Computed values

With DFT (PBEsol), we obtain for the (101) surface plane of Ca-Sc-Zn compound CaSc$_4$Zn$_5$ (space group P4/mmm) (13.2 Å film) a density of states within about 0.2 eV of the Fermi energy of 0.999 states/eV per atom.
With hybrid DFT (HSE06), we obtain for the (001) surface plane of Au-Ag compound AuAg (space group Pmma) (10.0 Å film) a density of states within about 0.2 eV of the Fermi energy of 0.242 states/eV per atom.
With DFT (PBEsol), we obtain for the (0001) surface plane of platinum boride (Pt$_4$B) (space group R$\bar{3}$m) (15.8 Å film) a density of states within about 0.2 eV of the Fermi energy of 0.720 states/eV per atom.
With DFT (r2SCAN), we obtain for the (100) surface plane of In-Al compound InAl$_8$ (space group I4/mmm) (13.2 Å film) a density of states within about 0.2 eV of the Fermi energy of 0.377 states/eV per atom.